reaction Co(iPr-amd)2(g) + 2 Al(CH3)3(g) → Co(s) + 2 Al(iPr-amd)(CH3)2(g) + 1/2 CH3CH2CH3(g) + 1/2 CH4(g), iPr-amd: N,N'-diisopropylacetamidinate / optB88-vdW//rev-vdW-DF2 (remark: this method missed its lab check, putting depositions too far uphill) / electronic energy of reaction -5.15 eV / ΔG_rxn (200 °C, each gas at 1 bar) -4.78 eV / ΔG_rxn (300 °C, each gas at 1 bar) -4.72 eV / ΔG_rxn (400 °C, each gas at 1 bar) -4.66 eV
the reaction Pt(CH3)3Cp(g) + CH3CH(CH3)OH(g) → Pt(s) + CH3C(CH3)O(g) + 4 C2H2(g) + 4 H2(g) / RPBE//rev-vdW-DF2 (remark: this method missed its lab check, putting depositions too far uphill) / electronic energy of reaction 8.65 eV / ΔG_rxn (200 °C, each gas at 1 bar) 2.82 eV / ΔG_rxn (300 °C, each gas at 1 bar) 1.84 eV / ΔG_rxn (400 °C, each gas at 1 bar) 0.85 eV
reaction 2 Zn(C2H5)2(g) + WO2Cl2(g) → W(s) + 2 Zn(C2H5)Cl(g) + C2H4(g) + 2 CO(g) + 3 H2(g) / r2SCAN+rVV10//rev-vdW-DF2 (remark: this method missed its lab check, putting depositions too far uphill) / electronic energy of reaction 3.94 eV / ΔG_rxn (200 °C, each gas at 1 bar) 0.10 eV / ΔG_rxn (300 °C, each gas at 1 bar) -0.56 eV / ΔG_rxn (400 °C, each gas at 1 bar) -1.22 eV
reaction TiF4(g) + 3 SiH4(g) → TiSi2(s) + SiF4(g) + 6 H2(g) / RPBE//rev-vdW-DF2 (remark: this method missed its lab check, putting depositions too far uphill) / electronic energy of reaction -0.51 eV / ΔG_rxn (200 °C, each gas at 1 bar) -1.91 eV / ΔG_rxn (300 °C, each gas at 1 bar) -2.17 eV / ΔG_rxn (400 °C, each gas at 1 bar) -2.44 eV